First-principles data

At the ωB97M-V/SMD//B3LYP-D4 level, the transition state in the aqueous oxidation of the Ge-H bond of GeH2(SiH3)-H (a cluster model of SiGe) by H2O2 with NH3 (3 further explicit waters, etchant at 1 mol/L, its parts already together, one-step oxidation; at this point: Ge-O forms, H-O forms, Ge-H breaks, O-O breaks and H transfer) (remark: probably too high, as this functional overestimates saddles with a long O-O bond) shows a WBI(Ge–H_leaving) of 0.61, a partial charge on the central Ge from IAO population analysis of 0.25 e, an intrinsic atomic orbital (IAO) charge of the departing hydrogen of 0.07 e and a Ge-O Wiberg bond order (forming bond) of 0.17.